{"formula": "Na2ZnSnS4", "sg": "I-42m, no. 121", "xc": "HSEsol", "remark": "doubtful", "direction-averaged hole mass mh (harmonic mean) [m0]": 1.517}